formula; symmetry; functional; lowest zone-centre optic mode frequency (negative when imaginary) [cm⁻¹]
PdMoTiHf; No. 99; HSE06 hybrid DFT; 75.01